| crystal | system | method | remark | result |
|---|---|---|---|---|
| near-interfacial V_O defect containing 2 added H atoms, a-SiO2 on a-InGaZnO4 | a-InGaZnO4 side of interface 1, d = 6.4 Å | HISS | one site in one model; one charge is only metastable; the passivant doesn't stay bonded at the defect; includes a wider rearrangement of the stack; an unsure charge correction; its depth differs with its charge; the same calculation in HSE06 missed its lab check | transition level above valence band of amorphous InGaZnO4 (+4/+3) 4.93 eV |
| an O vacancy near the interface of amorphous Al2O3 on amorphous InGaZnO4 | 2.0 Å into the amorphous Al2O3 from interface 2 | HSE06 | one site in one model; one charge is only metastable; this method missed its lab check | transition level above valence band of amorphous InGaZnO4 (+1/0) 2.88 eV |